Computed values

Q: What does hybrid DFT (HSE06) give for a vacant Sc site (Va$_\text{Sc}$) in CdSc$_2$Se$_4$ (space group Fd-3m, cubic) (remark: further charges may be stable)?
A: The (2+/+) defect level above the top of the valence band is 0.27 eV, the (2+/+) defect level below the bottom of the conduction band is 1.09 eV, the (+/3-) defect level above the top of the valence band is 0.86 eV and the (+/3-) defect level below the bottom of the conduction band is 0.50 eV.

Task: estimate the DFT (r2SCAN) result for a vacancy–F defect pair (Va$_\text{O}$–F$_\text{O}$) in polar orthorhombic HfO$_2$ (space group Pca2$_1$, orthorhombic).
Answer: (3+/2+) defect level above the top of the valence band 2.85 eV, (2+/+) defect level above the top of the valence band 2.98 eV, (+/0) defect level above the top of the valence band 4.22 eV, (0/-) defect level above the top of the valence band 4.47 eV and (-/3-) defect level above the top of the valence band 4.51 eV

Q: What does r²SCAN+rVV10 with HSE06 band edges give for Sm on Ag's site in AgMg2InSe4 (space group I-42m) (remark: further charges may be stable; 4f levels left out)?
A: The (2+/0) defect level above the top of the valence band is 1.81 eV and the (2+/0) defect level below the bottom of the conduction band is 0.41 eV.

Task: estimate the r²SCAN with HSE06 band edges result for a substitutional Mg impurity at the Cu site (Mg$_\text{Cu}$) in stannite CdCu$_2$S$_4$Sn (space group I-42m, tetragonal).
Answer: (+/0) defect level above the top of the valence band 1.05 eV and (+/0) defect level below the bottom of the conduction band 0.01 eV